formula; space group; method; remark; result
C18H36F6N4NiO6S4; P-1, #2; r2SCAN + spin-orbit coupling; -; "hole-band spin splitting 0.00 meV; valence-band spin-splitting strength α_v 0.00 eV Å; conduction-band spin splitting Δ_c 0.00 meV; conduction-band spin-splitting coefficient α 0.00 eV Å"
Ca2NiSn8; P4/mmm, #123; r2SCAN; -; "calcium electric field gradient (V_zz) 0.42 ×10²¹ V/m²; calcium electric field gradient (EFG) asymmetry parameter 0.00; absolute value of the nuclear quadrupole coupling constant of calcium 0.418 MHz; highest nuclear quadrupole resonance frequency of calcium 0.090 MHz"
BaCuO2; P3121; r2SCAN; -; volume per atom 16.4 Å3/atom
Ti4Nb3Sn; P4/mmm, #123; r2SCAN; metallic, and in good metals electrons carry most of the heat; "K/G 2.83; longitudinal speed of sound 5.18 km s⁻¹; S-wave velocity V_S 2.54 km s⁻¹; Debye-averaged speed of sound 2.85 km s⁻¹; Debye temp. 325 K; minimum lattice thermal conductivity κ_min 0.84 W/m-K"